Computed values

| Compound | Case | Functional | Remark | Electric quadrupole coupling constant C_Q of the O-17 nucleus [MHz] |
|---|---|---|---|---|
| amorphous-phase InGaZnO4 | O atom (bonded to 1 In, 1 Ga and 1 Zn; 2.63 Å from the defect) at an O vacancy holding one H (charge -1; as H on metal; the missing O was bonded to 2 Ga and 1 Zn; nearest metals In at 2.0 Å, In at 2.1 Å, In at 2.4 Å, Ga at 2.8 Å and Ga at 3.5 Å) | HSE06 on r²SCAN geometries | such values missed their lab check; a learned potential made the glass; it may ionize in a larger cell; metals trap two of the electrons, and in HSE06 such forms are almost never as stable as charge +1 | 5.98 |